Calculated properties

When monoclinic ScInCl4Br2 [C2] is calculated with MS0 (remark: doubtful: it includes the strain energy of another functional's geometry), the energy of mixing from ScCl2Br and InCl2Br in the C2/m structure is 8.513 meV/atom.